When the reaction RhCp(CO)2* → Rh(CO)2* + (Cp)* on Rh(211) precovered with 7.9 NH per nm² (1.78 nm² cell) is calculated with rev-vdW-DF2, the Rh–C distance in the transition state, breaking bond is 3.00 Å, the imaginary frequency of the transition state (magnitude, rigid slab) is 58 cm-1, the Bader charge on the adsorbate in the transition state (net) is -0.69 e and the zero-point energy correction to the forward activation energy is 0.00 eV.